First-principles data

Compound & Space group & System & Theory & Remark & Result & lab value \\
\hline
Ge$_{2}$BiSbTe$_{5}$ & Cm & (010) facet, 12.3 Å film & TPSS & doubtful: it includes the strain energy of another functional's geometry & E$_{surf}$ 0.11 J/m^2 & - \\
Au$_{2}$CdHfSn$_{2}$ & R3m & Sb substituting for Sn (10-fold site), 1 in 8 & PBE & - & a 4.598 Å; unit cell dimension c 23.40 Å; mean distance between the dopant and its 10 nearest neighbours 3.157 Å; ΔV/V (per-atom volumes) 0.792 % & - \\
LiGaGe & F-43m & - & PBEsol & - & density of electronic states g(E) within roughly 0.4 eV on either side of the Fermi level 0.063 states/eV per atom; shear modulus (VRH average) 38.09 GPa; VRH-averaged elastic modulus E 92.65 GPa; elastic constant C$_{11}$ 93.46 GPa; elastic constant C$_{12}$ 34.87 GPa; elastic constant C$_{44}$ 45.41 GPa & - \\
wurtzite zinc(II) sulfide & P6$_{3}$mc & (11$\bar{2}$0) facet, 7.7 Å film & HSE06@PBE & - & calculated smallest valence-to-conduction band gap at the same k-point 3.758 eV & bulk ZnS (2H, P63mc): band gap = 3.91 eV (2 K, gap at Gamma) \\
Bi$_{2}$OS$_{2}$ & P4/nmm & isolated sheet, 1 layer & PBE+D3(BJ) & - & electron affinity 4.06 eV & - \\
ordered Ga$_{0.875}$Al$_{0.125}$N & Cm & P substituting for N (site 2 of 6), 1 in 24 & r2SCAN & - & a 10.42 Å; unit-cell parameter b 6.401 Å; unit cell dimension c 7.605 Å; mean distance between the dopant and its 4 nearest neighbours 2.210 Å; ΔV/V (per-atom volumes) 2.679 % & - \\
iridium ditelluride & C2/m & (110) facet, 9.3 Å film & PBE & - & E$_{surf}$ 0.92 J/m^2 & - \\
titania & Fd$\bar{3}$m & - & r2SCAN & - & a 8.360 Å & - \\
MgO & - & (001) film, about 8 Å thick, with S for the outermost O & LDA & - & electron affinity 4.26 eV & - \\
GaAlS3 & C2/m & (100) surface, 15.1 Å film & revPBE & - & electron affinity 5.13 eV & - \\
Fe$_{6}$Co$_{5}$Ni & Cmmm & (010) facet, 5.9 Å film & PBEsol & - & density of electronic states g(E) within roughly 0.2 eV on either side of the Fermi level 0.973 states/eV per atom; spin polarization P close to the Fermi level -55.60 %; largest local magnetic moment (spin contribution) 2.844 μ_B & - \\
InBP$_{2}$ & R3m & (11$\bar{2}$0) facet, 7.4 Å film & PBE & - & electron affinity 4.40 eV & - \\